DFT results

According to r²SCAN+rVV10, rhombohedral RbKSc2Br8 (space group No. 148) has a mean Rb Bader volume of 32.7 Å³, a mean K Bader volume of 22.6 Å³, a mean Sc Bader volume of 11.9 Å³ and a mean Br Bader volume of 44.5 Å³.